Calculated properties

## oxygen vacancy near the Si₄O₅N₂/Si(001) interface, 4.7 Å into the amorphous Si4O5N2 from interface 1, total charge 0, reaction: among the atoms of Si-Si + H2O, a step that breaks O-H and forms Si-H
HISS results
remark: one path at one site in one model; a more direct path may be much lower; may include a change elsewhere in the stack; not checked against measurements
energy of the transition state relative to the neutral site alone and H2O in the gas: 0.20 eV

## regular In–O bond near the a-SiO₂/a-InGaZnO₄ interface (model 2), 0.4 Å into the amorphous SiO2 from interface 1, total charge 0, reaction: In-O + H2O → In-OH + H-O
RPBE results
remark: one path at one site in one model; the bonds that change differ from those named; an end point may not be fully relaxed; not checked against measurements
energy of the transition state relative to the neutral site alone and H2O in the gas: 2.42 eV